Simulation summary

formula & case & theory & remark & shortest bond length Hf-O [Å] & longest bond length Hf-O [Å] & bond length Hf-O (to the adsorbate) [Å] \\
\hline
amorphous HfO$_{2}$ with 6.7 OH groups/nm² & surface Hf atom (bonded to 6 O, and to O of the adsorbate; 3.1 Å below the adsorbate-free surface's top heavy atom) beside the adsorbed product of the step O-HfCl3* + H2O → O-HfCl2(OH)* + HCl (earlier: HfCl4 binds at O-H and loses Cl as HCl), surface coverage 0.84 nm⁻² & r2SCAN+rVV10 & one small patch, and a learned potential made the glass; the product may have lower forms & 2.07 & 2.22 & 2.25 \\